DFT results

| Crystal | Symmetry | System | Theory | Remark | Result |
|---|---|---|---|---|---|
| surface reaction Rh(CH3)Cl2* + H* ⟶ RhCl2* + CH4* on the Al/Rh-terminated RhAl(110) slab | - | - | RPBE//rev-vdW-DF2 | this method puts whole depositions too far uphill | reaction energy with each species adsorbed separately -0.73 eV |
| CH3CH adsorbed on Ir(111) | - | - | RPBE//rev-vdW-DF2 | the same calculation in rev-vdW-DF2 missed its lab check | E_f (vs. CH4(g), H2(g)) 1.94 eV |
| bond scission in a free WO(OH) molecule to form WO and OH | - | - | B2GP-PLYP-D3(BJ)//ωB97X-D3(BJ) | not checked against measurements; a ground state's spin is unsure | bond dissociation energy at 0 K 4.82 eV |
| amorphous In-Ga-Zn-O (In:Ga:Zn = 4:1:1) | - | O atom (bonded to 3 In; 2.64 Å from the defect) at an O vacancy holding one H (charge +1; as H on metal; the missing O was bonded to 1 In and 2 Ga; nearest metals Ga at 1.8 Å, In at 2.3 Å, Ga at 2.7 Å, In at 3.6 Å and In at 3.6 Å) | LAK on r2SCAN geometries | such values missed their lab check; a learned potential made the glass | NQCC C_Q for ¹⁷O 4.99 MHz |
| Σ51 (772)[1-10] symmetric tilt grain boundary in bcc Ta | - | - | DFT-r2SCAN | may depend on the cell's size | shortest Ta–Ta interatomic distance 2.62 Å |
| amorphous MoO3 with 4.1 OH per nm² (a model of molybdenum's native oxide) | - | full inhibitor layer of butylphosphonic acid (bound by BuPO3H2 + OH* → PC4H10O3* + H2O), 1.46 nm² cell, 3.4 molecules per nm² | r2SCAN+rVV10 | one patch of a glass that a learned potential made; sensitive to the site; some protons have moved | highest occupied Kohn-Sham eigenvalue of the slab, measured from the vacuum level -7.26 eV; lowest unoccupied eigenvalue of the slab, aligned to the vacuum level -5.09 eV |
| the aqueous conversion of [Ti(C2O4)(OH)(H2O)3]⁺ (distorted octahedral, singlet, ligand bound by 2 carboxyl O) to [TiO(C2HO4)(H2O)4]⁺ (octahedral, singlet, ligand bound by 1 carboxyl O, protonated at carboxyl O) | - | balanced by liquid water; ligand, in any protonation state: oxalate | r2SCAN-D4/SMD//B3LYP-D4 with no outer waters | not checked against measurements | standard ΔG at 25 °C 20.6 kJ/mol |
| amorphous Ga2O3 | - | O atom (bonded to 3 Ga; to 4 Ga without the defect; 1.92 Å from the defect) at an O vacancy (charge 0; the missing O was bonded to 3 Ga; nearest metals Ga at 1.2 Å, Ga at 1.9 Å, Ga at 2.5 Å, Ga at 3.3 Å and Ga at 3.4 Å) | HSE06 on r2SCAN geometries | such values missed their lab check; a learned potential made the glass; includes a lasting rearrangement of the glass | NQCC C_Q for ¹⁷O 5.54 MHz |
| alpha-Al2O3 | R-3c | interstitial Au, net spin 1 μB at charge +2 and 0 μB at charge +1 | HISS | the same atoms are lower as another defect; it has rearranged away from the named sites; such values missed their lab check | vertical emission energy for radiative electron capture at charge state +2 4.12 eV; vertical defect-to-conduction-band transition energy, initial charge +1 7.35 eV; vertical luminescence energy for valence-band hole capture, initial defect charge +1 2.10 eV; vertical photoionization energy for hole emission from charge state +2 5.32 eV |
| B-Nb2O5 | - | F atom occupying an O lattice site, 8f Wyckoff site, 2 Nb neighbours, mean distance 1.94 Å | DFT-HSE06 | this method missed its lab check on levels | zero-phonon transition energy for hole capture by the q = 0 defect 3.80 eV; Franck-Condon shift d_FC for capture of a hole by a center of charge 0 0.85 eV; avg. phonon energy (h⁺ capture at q = 0) 89 meV; lower bound to the Huang-Rhys S factor for hole capture at a centre in charge state 0 9.6; classical barrier for nonradiative hole capture in charge state 0 2.53 eV; vertical emission energy for radiative hole capture by the 0 state 2.94 eV |
| 180° polarization domain wall with (100) as its wall plane in ferroelectric tetragonal PbTiO3 | - | +1% in-plane biaxial strain, polar axis out of plane | HSE06 on r2SCAN+rVV10 geometries | not checked against measurements | domain wall energy density 188.4 mJ/m² |
| gaseous SiH(OH)2 | - | name: hydridodihydroxosilicon | ωB97X-D3(BJ) | - | distance from central Si to ligand H 1.495 Å; shortest center-to-ligand Si-O distance 1.645 Å; maximum centre-to-ligand Si–O distance 1.657 Å; smallest hydrogen–silicon–oxygen angle 104 °; maximum bond angle θ(H-Si-O) 112 °; ∠O–Si–O 107 ° |
| β-SiC | - | Sn atom occupying a Si lattice site, defect conc. 1E20/cm³, charge 0 | HSE06 (partly with r2SCAN force constants) + T-matrix and Boltzmann transport | the same calculation in r2SCAN missed its lab check; may not be converged in the phonon mesh; from a small supercell, whose images affect the defect strongly | phonon thermal conductivity k_ph at 300 K for a Casimir length of 20 nm 31.8 W/m-K; phonon thermal conductivity k_ph at 300 K for a Casimir length of 100 nm 70.9 W/m-K; phonon thermal conductivity k_ph at 300 K for a Casimir length of 1000 nm 113 W/m-K |
| SnO2 (P42/mnm) doped on the Sn site at an atomic ratio Hf/(Hf + Sn) = 2.08% (5.7×10²⁰ cm⁻³) | - | regularly spaced neutral dopants, constrained to the pristine r2SCAN cell, no SO coupling | DFT-r2SCAN | not checked against measurements | impurity potential seen by electrons 1.07 eV from E_C at a crystal momentum transfer of 0.57 Å⁻¹ (rms matrix element × V_cell) 59 eV Å³ |
| Ni_6 cluster on monolayer MoSe2 | - | most favorable adsorption geometry found, cluster unreacted with the surface | r2SCAN+rVV10 | this method missed its lab check; rests on an intact structure that is metastable against reacting with the surface | dissociation energy for loss of one atom as an isolated adatom 0.83 eV; fragmentation energy into adsorbed clusters of 4 and 2 atoms 1.13 eV; fragmentation energy into adsorbed clusters of 3 and 3 atoms 1.14 eV |
| Ru(CH2CHCHCH2)* → Ru(CH2CHCHCH)* + H* on Ru(0001) already carrying 11.8 × 10¹⁴ O adatoms/cm² | - | surface cell area 1.02 nm² | optB88-vdW//rev-vdW-DF2 | the same calculation in rev-vdW-DF2 missed its lab check on clean surfaces' barriers; the barrier may be too high, as the path starts above the reactants' lowest state | reaction barrier measured from the adsorbed reactant 1.47 eV; reverse E_a relative to isolated adsorbed products 0.59 eV |